Computed values

- Cu2Sb (C2/m): r2SCAN+rVV10 mean Bader basin volume (Cu) 13.0 Å³, mean Bader basin volume (Sb) 24.3 Å³
- Pt₂Cu₃Ga (C2/c): r2SCAN electrons per atom (filled shells, Ga 4p) 2.4, band centre from the Fermi level (filled shells, Ga 4p) -4.51 eV